Simulation summary

Al2HfO5 in No. 63 was studied in r2SCAN, where its formation energy equals -3.40 eV per atom.

Holes in TiGeO4 in P21/c was studied in r²SCAN + SOC, where its highest power factor over relaxation time (300 K) equals 5.4 ×10¹⁰ W/(m K² s), its highest power factor over relaxation time (600 K) equals 14 ×10¹⁰ W/(m K² s) and its highest power factor over relaxation time (900 K) equals 25 ×10¹⁰ W/(m K² s).

SrBiFeTiO6 in R3 was studied in r²SCAN+U, where its mean on site force constant (Sr) equals 109 N/m, its mean on site force constant (Bi) equals 189 N/m, its mean on site force constant (Fe) equals 233 N/m, its mean on site force constant (Ti) equals 360 N/m and its mean on site force constant (O) equals 171 N/m.

Within r2SCAN, wollastonite (CaSiO3) in P-1 (at 300 K) is found to have a median free path (heat carriers) of 39 nm, a median speed (heat carriers) of 3.9 km/s and a median lifetime (heat carriers) of 7.9 ps.

Within r²SCAN+U, Ti3V2O9 in C2/c (at 600 K) is found to have a lattice thermal conductivity within one 100 nm grain (a) of 3.1 W/(m K), a lattice thermal conductivity within one 100 nm grain (b) of 3.2 W/(m K) and a lattice thermal conductivity within one 100 nm grain (c) of 3.3 W/(m K).

Within r2SCAN, SnF4 in I41/a (at 300 K) is found to have a median free path (heat carriers) of 23 nm, a median speed (heat carriers) of 2.3 km/s and a median lifetime (heat carriers) of 8.7 ps.

Within r²SCAN+rVV10, Ag3PSe4 in No. 121 is found to have a volume of 24.7 Å³ per atom.

K2O3Sn in No. 62 was studied in r2SCAN, where its nearest neighbours (Sn–O) equals 1.93 Å and its nearest neighbours (K–O) equals 2.65 Å.

Within r²SCAN + SOC, holes in BaSnGe3O9 in P-6c2 is found to have a highest power factor over relaxation time (300 K) of 10 ×10¹⁰ W/(m K² s), a highest power factor over relaxation time (600 K) of 13 ×10¹⁰ W/(m K² s) and a highest power factor over relaxation time (900 K) of 13 ×10¹⁰ W/(m K² s).

Within r²SCAN + SOC, holes in the valence band of BiO6Re2 in No. 15 (remark: The undoped crystal's own electrons and holes change the coefficient by 10 μV/K or more up to 10²¹ per cm³ at 300 K, up to 10²¹ at 600 K and up to 10²¹ at 900 K, and the second set's often at heavier doping and lower temperature too. Those values, of which some even have their sign reversed, hang on the overlap, and on giving electrons and holes the same relaxation time. r2SCAN can close a real gap. HSE06 gives these bands no gap) is found to have a Seebeck coefficient at 600 K (doping 1e+18 per cm³) of -14 μV/K, a Seebeck coefficient at 600 K (doping 1e+19 per cm³) of -14 μV/K, a Seebeck coefficient at 600 K (doping 1e+20 per cm³) of -15 μV/K and a Seebeck coefficient at 600 K (doping 1e+21 per cm³) of -21 μV/K.

Ba2Cd2As3 in C2/m was studied in r²SCAN+rVV10, where its rms displacement along one axis at 298 K (Ba) equals 0.101 Å, its rms displacement along one axis at 298 K (Cd) equals 0.112 Å and its rms displacement along one axis at 298 K (As) equals 0.098 Å.

Ca3S2Te in No. 164 (at 600 K) was studied in r²SCAN+rVV10, where its frequency below which heat is carried (50%) equals 70 cm-1 and its frequency below which heat is carried (90%) equals 173 cm-1.

N-type conduction in Ca2INaO6 in No. 14 was studied in HSE06 + SOC, where its highest power factor over relaxation time (300 K) equals 3.2 ×10¹⁰ W/(m K² s), its highest power factor over relaxation time (600 K) equals 8.5 ×10¹⁰ W/(m K² s) and its highest power factor over relaxation time (900 K) equals 14 ×10¹⁰ W/(m K² s).

CuAu-I ordered InGaAs2 in P-4m2 was studied in r²SCAN+rVV10, where its percent change of axes for 1 percent of volume (a) equals 0.35 and its percent change of axes for 1 percent of volume (c) equals 0.31.

Nd4Si3S12 in R3c (at 600 K) was studied in r2SCAN, where its median free path (heat carriers) equals 2.4 nm, its median speed (heat carriers) equals 1.7 km/s and its median lifetime (heat carriers) equals 1.6 ps.

MnO8Sn2Sr2 in No. 12 was studied in r²SCAN+U, where its energy above hull equals 26 meV/atom, its density equals 5.44 g/cm³ and its formation energy with spin-orbit coupling equals -2.394 eV/atom.

Within r2SCAN, O3TiZn in No. 36 is found to have a band gap's slope at 300 K (by thermal expansion) of -0.19 meV/K, a band gap's zero point shift (by thermal expansion) of -15 meV and a band gap's shift at 300 K (by thermal expansion) of -60 meV.

TiV7O12 in P1 was studied in r²SCAN+U and HSE06, where its highest polar longitudinal frequency equals 728 cm-1.

double perovskite CaO6Sr2Te (at 300 K) was studied in r2SCAN, where its lattice thermal conductivity within one 100 nm grain (a) equals 1.9 W/(m K), its lattice thermal conductivity within one 100 nm grain (b) equals 1.9 W/(m K) and its lattice thermal conductivity within one 100 nm grain (c) equals 2.1 W/(m K).

Within r²SCAN + SOC, holes in the valence band of ordered Mg0.5Zn0.5Se in No. 122 is found to have a highest power factor over relaxation time (300 K) of 8.5 ×10¹⁰ W/(m K² s), a highest power factor over relaxation time (600 K) of 28 ×10¹⁰ W/(m K² s) and a highest power factor over relaxation time (900 K) of 52 ×10¹⁰ W/(m K² s).

Al2S3 in No. 9 (at 300 K) was studied in r2SCAN, where its lattice thermal conductivity (a) equals 9.9 W/(m K), its lattice thermal conductivity (b) equals 7.6 W/(m K) and its lattice thermal conductivity (c) equals 13 W/(m K).

Within r2SCAN, Rh(SO4)F in P-1 (at 600 K) is found to have a median free path (heat carriers) of 22 nm, a median speed (heat carriers) of 3.3 km/s and a median lifetime (heat carriers) of 6.3 ps.

Within r2SCAN, S3Sr2Zn in No. 62 is found to have a static dielectric constant of 11.9.

Within r2SCAN, AsFeNa in No. 129 (at 300 K) is found to have a lattice thermal conductivity within one 100 nm grain (a) of 4.6 W/(m K), a lattice thermal conductivity within one 100 nm grain (b) of 4.6 W/(m K) and a lattice thermal conductivity within one 100 nm grain (c) of 1.8 W/(m K).